Simulation summary

Si(100)-(2×1), with one OH and one H on each dimer, and every OH on the same side of the row, etch step (*Si)2(*SiH)Si(OH) + HBr(g) → (*Si)2(*SiH)SiBr + H2O(g) (HBr replacing OH), 1.18 nm² cell by r²SCAN+rVV10 (remark: not checked against measurements; a proton is already shared or passed in the adsorbed state; the surface is metastable, as it has a lower form) -> ΔE_ads before reaction (negative if bound) -0.53 eV
Ge(110), with one H on each top Ge atom, etch step (*Ge)(*GeH)2GeBr + HF(g) → (*Ge)(*GeH)GeBrF + *GeH2 (HF breaking the Ge-Ge chain bond), 1.36 nm² cell by HSE06-D3(BJ)//r²SCAN+rVV10 (remark: not checked against measurements) -> ΔE_ads prior to reaction (< 0 when bound) -0.26 eV, E(product) − E(separated reactants) 1.19 eV, reaction energy ΔE at the best site identified (product minus isolated reactants) 1.10 eV
(101) surface of α-cristobalite SiO2 with 4.9 Q³ silanols per nm², reaction B-O-H* + InMe3 → B-O-InMe2* + CH4 (next cycle's ligand exchange; following O-H* + BCl3 → O-BCl2* + HCl and then O-BCl2* + H2O → O-BCl(OH)* + HCl and then O-BCl(OH)* + H2O → O-B(OH)2* + HCl; the grafted B is bonded to one O of the surface), 1.63 nm² cell by rev-vdW-DF2//r²SCAN+rVV10 (remark: not checked against measurements) -> ΔE_ads of the pre-reaction complex (negative when bound) -0.69 eV, overall reaction energy at the most favourable site found (isolated reactants → isolated products) -1.82 eV
β-Si3N4(0001) surface with 6.0 NH2/nm² and 6.0 NH/nm², reaction N-H* + CoCp(CO)2 → N-Co(CO)2* + CpH (first ligand exchange), 1.50 nm² cell by rev-vdW-DF2//r²SCAN+rVV10 (remark: not checked against measurements) -> adsorption energy of the reactant before it reacts (negative values mean binding) -0.47 eV, reaction energy with both reactants and products at infinite separation 1.56 eV, reaction energy from separated reactants to separated products, best site found 1.52 eV, E(adsorbed products) − E(separated reactants), before desorption 1.22 eV, E_des of the gaseous product 0.33 eV